HSE06 predicts that near-interfacial V_O defect with one H atom added, a-Al2O3 on a-In3GaZn2O8 (0.4 Å into the amorphous Al2O3 from interface 2) (remark: one site in one model; a nearby site is lower; a lower state of another sort isn't counted; includes a wider rearrangement of the stack; a lower structure may be missing; not checked against measurements) has a binding energy (positive if bound) relative to interstitial H 5.8 Å into the amorphous Al2O3 (Fermi level at the CBM of amorphous In3GaZn2O8) of -0.19 eV.